Computed values

Calculations on HfMoCSi (R3m) with PET-MAD-S 1.6 (machine-learned potential) yield a G_VRH of 91.58 GPa, an isotropic Young's modulus in the Voigt–Reuss–Hill (VRH) scheme of 237.3 GPa, an elastic stiffness c11 of 301.1 GPa, an elastic stiffness c12 of 117.3 GPa, an elastic stiffness c13 of 145.0 GPa and an elastic stiffness c33 of 333.1 GPa.